monoclinic Cs₃FHI (#11) was studied in r²SCAN, where its r2SCAN band gap without spin-orbit coupling equals 3.59 eV.